We ran r²SCAN on PbGe2O6 (space group P-31m, no. 162) and found that its in-plane (ab) hole effective mass is 12 m0 and its m_h* (∥ c) is 1.6 m0.